DFT results

vicinal Rh(211) surface covered by a layer of atomic O, 9.9 O atoms/nm² by rev-vdW-DF2 (remark: this method missed its lab check on pure metals) => mean adsorption energy per O atom (O taken from gaseous H2O minus H2, negative if exothermic) 0.58 eV